Ca$_{3}$K$_{9}$Rh$_{4}$Si$_{4}$ (P4/mmm)
functional: DFT (r2SCAN)
crystal density: 2.05 g/cm3
signed distance to the hull of all other phases (positive above): 46 meV/atom
E$_{coh}$: 3.20 eV/atom
density of states at the Fermi level: 0.53 per eV per atom

Cl$_{3}$Rb (I4/mcm)
functional: DFT (r2SCAN)
crystal density: 2.52 g/cm3
signed distance to the hull of all other phases (positive above): 30 meV/atom
E$_{coh}$: 2.35 eV/atom

BaNiSn3 (I4mm)
functional: DFT (r2SCAN)
crystal density: 7.16 g/cm3
signed distance to the hull of all other phases (positive above): 12 meV/atom
E$_{coh}$: 3.75 eV/atom
density of states at the Fermi level: 0.35 per eV per atom

B19 PtV (Pmma)
functional: DFT (r2SCAN)
crystal density: 14.25 g/cm3
signed distance to the hull of all other phases (positive above): -113 meV/atom
E$_{coh}$: 5.85 eV/atom
density of states at the Fermi level: 0.48 per eV per atom

Lu5YNiCu3 (P4mm)
functional: DFT-PBEsol
crystal density: 9.88 g/cm3
density of states at the Fermi level: 0.74 per eV per atom

ZrNBr (zirconium nitride bromide) (I$\bar{4}$m2)
functional: r2SCAN+rVV10
crystal density: 4.78 g/cm3
signed distance to the hull of all other phases (positive above): 136 meV/atom
E$_{coh}$: 5.89 eV/atom

LiN$_{3}$Si$_{2}$ (Cmc2$_{1}$)
functional: BEEF-vdW
crystal density: 2.96 g/cm3

SeTeY (P4/nmm)
functional: DFT (r2SCAN)
crystal density: 6.19 g/cm3
signed distance to the hull of all other phases (positive above): 155 meV/atom
E$_{coh}$: 4.51 eV/atom
density of states at the Fermi level: 0.17 per eV per atom

GaGe2Te (R3m)
functional: r2SCAN+D4
crystal density: 5.37 g/cm3
signed distance to the hull of all other phases (positive above): 4 meV/atom

Li$_{2}$O$_{6}$SnTe (Pnn2)
functional: DFT (r2SCAN)
crystal density: 5.41 g/cm3
signed distance to the hull of all other phases (positive above): -10 meV/atom
E$_{coh}$: 4.32 eV/atom

ClF$_{2}$Rb (P4/mmm)
functional: r2SCAN+rVV10
crystal density: 3.10 g/cm3
signed distance to the hull of all other phases (positive above): 10 meV/atom
E$_{coh}$: 2.82 eV/atom

beta-stannous fluoride
functional: DFT (r2SCAN)
crystal density: 4.75 g/cm3
signed distance to the hull of all other phases (positive above): -15 meV/atom
E$_{coh}$: 4.07 eV/atom
experiment: SnF2 (C2/c): cohesive energy = 3.81 eV per atom (heats of formation); SnF2 (monoclinic, C2/c): density = 4.85 g/cm³